Computed values

1. a 2-atom Fe cluster on bare RuAl(110), lowest flat-lying form: DFT-PBEsol (remark: its magnetic state differs between methods) r_min(Fe-Fe) within the cluster 2.98 Å, minimum distance to surface Ru atoms 2.31 Å, Bader net charge on the supported cluster (positive = electron-deficient) 0.11 e, net Hirshfeld spin moment of the cluster 0.0 μ_B, cluster–substrate binding energy excluding the relaxation of the detached cluster (positive = bound) 8.16 eV
2. a 3-atom Fe cluster on TiN(111), with a full layer of NH in the places of the next N, lowest heaped or upright form: r2SCAN+rVV10 (remark: its magnetic state differs between methods; an idealized termination) r_min(Fe-Fe) within the cluster 2.37 Å, minimum distance to surface N atoms 1.96 Å, Bader net charge on the supported cluster (positive = electron-deficient) 1.33 e, net Hirshfeld spin moment of the cluster 9.6 μ_B, cluster–substrate binding energy excluding the relaxation of the detached cluster (positive = bound) 4.30 eV
3. 2-atom iron nucleus on the clean GaN(10-10) surface, lowest in energy among the flat-lying isomers: r2SCAN+rVV10 r_min(Fe-Fe) within the cluster 2.18 Å, minimum distance to surface N atoms 1.95 Å, Bader net charge on the supported cluster (positive = electron-deficient) 0.68 e, net Hirshfeld spin moment of the cluster 6.4 μ_B, cluster–substrate binding energy excluding the relaxation of the detached cluster (positive = bound) 4.56 eV